Simulation summary

[r²SCAN+rVV10] rhombohedral CaNiF6 (R-3, No. 148), O-on-F substitution, site fraction 1/24: substitution energy E_sub = 3.02 eV
[DFT (r2SCAN)] CaGe2O5 (Pbam), Cd substituting for Ca, 1 in 4: substitution energy E_sub = 4.64 eV
[optB86b-vdW] 1T-ZrTe2, Cu-on-Zr substitution, site fraction 1/9 (remark: doubtful: it includes the strain energy of another functional's geometry): substitution energy E_sub = 3.77 eV
[DFT-PBEsol] rhombohedral Sb2Se2Te (R-3m, No. 166), Au-on-Sb substitution, site fraction 1/26 (remark: doubtful: it includes the strain energy of another functional's geometry): substitution energy E_sub = 1.03 eV
[r²SCAN+rVV10] rhombohedral Ag3NO3Se (R3c, No. 161), Sn-on-N substitution, site fraction 1/4: substitution energy E_sub = -0.20 eV
[hybrid DFT (HSE06)] In7P5As2 (I-4m2), Ga substituting for In (site 2 of 4), 1 in 14 (remark: doubtful: it includes the strain energy of another functional's geometry): substitution energy E_sub = -0.18 eV
[DFT-PBEsol] rhombohedral MoNiAl10 (R-3, No. 148), Mn-on-Ni substitution, site fraction 1/4: substitution energy E_sub = -0.55 eV
[OFR2] orthorhombic PbSn3Se4 (Cmmm, No. 65), P-on-Se substitution (next to 1 Pb and 5 Sn), site fraction 1/16 (remark: doubtful: it includes the strain energy of another functional's geometry): substitution energy E_sub = 1.03 eV
[DFT-PBEsol] tetragonal MgCo2Sn (P4/mmm, No. 123), Sb-on-Sn substitution, site fraction 1/8: substitution energy E_sub = 0.01 eV
[r²SCAN+D3(BJ)] tetragonal TiAu2 (I4/mmm, No. 139), W-on-Ti substitution, site fraction 1/9: substitution energy E_sub = 3.22 eV
[DFT (LDA)] trigonal MoN (P3m1, No. 156), Pb-on-Mo substitution, site fraction 1/18 (remark: doubtful: it includes the strain energy of another functional's geometry): substitution energy E_sub = 5.05 eV
[hybrid DFT (HSE06)] Ti (P6/mmm), Ag substituting for Ti (14-fold site), 1 in 36 (remark: doubtful: it includes the strain energy of another functional's geometry): substitution energy E_sub = 1.25 eV
[SevenNet-0 (machine-learned potential)] monoclinic Mg2Cd3S3Se2 (Cm, No. 8), N-on-S substitution (next to 1 Cd and 3 Mg), site fraction 1/9: substitution energy E_sub = 2.89 eV
[SevenNet-0+D3(BJ) (machine-learned potential)] GeP, As-on-P substitution in a sheet, site fraction 1/18: substitution energy E_sub = -0.05 eV
[r²SCAN+rVV10] triclinic AlPS3Se (P1, No. 1), Hg-on-Al substitution, site fraction 1/6: substitution energy E_sub = 3.46 eV
[MACE-MPA-0 (machine-learned potential)] TiTa3RuCo7 (R3m), Fe substituting for Ru, 1 in 4: substitution energy E_sub = -0.03 eV